DFT-r2SCAN predicts that cadmium metagermanate (CdGeO3) (C2/c) has a clamped-ion permittivity ε∞ computed with the r2SCAN functional of 3.72. DFT-r2SCAN predicts that In2TeS2 (I41md) has a clamped-ion permittivity ε∞ computed with the r2SCAN functional of 5.53. DFT-r2SCAN predicts that strontium dialuminate (SrAl4O7) (C2/c) has a clamped-ion permittivity ε∞ computed with the r2SCAN functional of 2.66. DFT-r2SCAN predicts that K4Hf5O12 (P-3m1) has a clamped-ion permittivity ε∞ computed with the r2SCAN functional of 3.67. DFT-r2SCAN predicts that Mg3MoO6 (R3) has a clamped-ion permittivity ε∞ computed with the r2SCAN functional of 4.25. DFT-r2SCAN gives ordered Sc0.25Al0.75N (Pmn21) a clamped-ion permittivity ε∞ computed with the r2SCAN functional of 4.81. DFT-r2SCAN predicts that Hg2ZnS3 (Imm2) has a clamped-ion permittivity ε∞ computed with the r2SCAN functional of 8.12. DFT-r2SCAN predicts that CuHg2AlS4 (I-4) has a clamped-ion permittivity ε∞ computed with the r2SCAN functional of 8.31.